Crystal, Symmetry, Case, Theory, Result
MgMn4S6, No. 148, -, DFT (r2SCAN), formation energy -1.1 eV per atom
ordered InP0.375As0.25Sb0.375, No. 6, -1.5% biaxial strain in the (100) plane, DFT-PBEsol, theoretical band gap 0.0 eV
GaAl5P3As3, No. 156, +2% biaxial strain in the (0001) plane, DFT (LDA), volume 22 Å³ per atom
Sr3ZrHfTiO9, Amm2, +0.75% biaxial strain in the (100) plane, DFT (LDA), "hole mass (harmonic mean over directions) 1.355 m_e; energy relative to the unstrained cell 1.556 meV/atom; mean in-plane stress, positive in tension 2.767 GPa"